First-principles data

YRh₂IrGa₄ in R-3m / DFT (r2SCAN) / unscreened plasma energy of free electrons 4.37 eV / least unscreened plasma energy over polarisations 2.36 eV / lowest plasmon 17.70 eV / sunlight absorbed by an opaque piece 46 % / daylight through a 10 nm film 28 % / width of hyperbolic range 0.00 eV
NiRh₄Zn₂Ge in P4/mmm / DFT (r2SCAN) / states at the Fermi level 0.28 per eV per atom
CsCaTmBr₆ in P312 / r²SCAN+rVV10 / electron density of states mass 6.5 m_e / effective density of conduction states at 300 K 4.2e+20 per cm³ / distance to the next conduction band 0.01 eV / hole mass 5.5 m_e / hole density of states mass 12 m_e / effective density of valence states at 300 K 1e+21 per cm³
Ba₂FeWO₆ in R-3m / r²SCAN+U shifted to the HSE06 gap / computed onset above band gap 0.07 eV / onset of direct absorption at 10 per μm 2.65 eV / direct absorption at 589 nm 0.00 per μm / efficiency of an ideal solar cell 0.5 μm thick by direct absorption 13.5 %
Sr2Cu3ZnAl4 in P-4m2 / DFT (r2SCAN) / unscreened plasma energy of free electrons 5.45 eV / least unscreened plasma energy over polarisations 4.61 eV / lowest plasmon 12.49 eV / plasmonic quality −ε1/ε2 at 633 nm 0.95 / sunlight absorbed by an opaque piece 30 % / daylight through a 10 nm film 33 %
TaV₂C₂ in R-3m / DFT (r2SCAN) / mean Bader charge (Ta) 1.85 e / mean Bader charge (V) 0.94 e / mean Bader charge (C) -1.86 e
Y2Pd3GaGe4 in P-4m2 / DFT (r2SCAN) / permittivity at 633 nm (ε1) 1.4 / permittivity at 633 nm (ε2) 20
AgMnTe₃ in R-3 / r²SCAN+rVV10 / volume 26.3 Å³ per atom
Ba4HgI5 in Immm / hybrid DFT (HSE06) / sizes of the largest moments within atomic spheres (Hg) 0.44 μB
HfNiRhIn in F-43m / DFT (r2SCAN) / elastic constant (C11) 215 GPa / elastic constant (C12) 152 GPa / elastic constant (C44) 82.1 GPa
SrRhCu in Imma / DFT (r2SCAN) / mean Bader charge (Sr) 1.25 e / mean Bader charge (Rh) -0.94 e / mean Bader charge (Cu) -0.31 e
MgCdS2 in Pmn21 / DFT (r2SCAN) / mean Bader basin volume (Mg) 6.2 Å³ / mean Bader basin volume (Cd) 19.9 Å³ / mean Bader basin volume (S) 31.0 Å³
Sc₄SeS₃ in Cmmm / DFT (r2SCAN) / electrons per atom (filled shells, Sc 3d) 2.0 / band centre from the Fermi level (filled shells, Sc 3d) -3.49 eV / electrons per atom (filled shells, Se 4p) 4.8 / band centre from the Fermi level (filled shells, Se 4p) -4.91 eV / electrons per atom (filled shells, S 3p) 4.8 / band centre from the Fermi level (filled shells, S 3p) -5.69 eV
Cs₃Mg₂Br₇ in I4/mmm / hybrid DFT (HSE06) / computed least direct gap 4.72 eV / computed band gap with spin-orbit coupling 4.38 eV
KTl2NpF8 in I-4m2 / r²SCAN shifted to the HSE06 gap / refractive index at long wavelengths 1.79 / electronic permittivity 3.21 / refractive index at 589 nm 2.06 / birefringence at long wavelengths 0.033 / birefringence at 589 nm 0.121 / onset of direct absorption at 1 per μm 2.05 eV
NdIr5 in P6/mmm / DFT (r2SCAN) / electrons per atom (filled shells, Nd 5d) 2.2 / band centre from the Fermi level (filled shells, Nd 5d) -2.88 eV / electrons per atom (filled shells, Ir 5d) 7.9 / band centre from the Fermi level (filled shells, Ir 5d) -3.06 eV